DFT results

When intermetallic Rh2Sn3Pb (#42) is calculated with LAK (remark: doubtful: it includes the strain energy of another functional's geometry), the energy of mixing from RhSn2 and RhPb2 in the I4/mcm structure is 20.64 meV/atom.

When intermetallic Rh2SnPb3 (#42) is calculated with CHGNet 0.3.0 (machine-learned potential), the energy of mixing from RhSn2 and RhPb2 in the I4/mcm structure is -27.90 meV/atom.